Formula	Space group	Theory	Remark	Formation energy [eV per atom]
HfTa2SnSe8	P2/m, #10	BEEF-vdW	doubtful: it includes the strain energy of another functional's geometry	-0.77
SrCaNb2O6	Pmn21, #31	DFT-r2SCAN	-	-3.12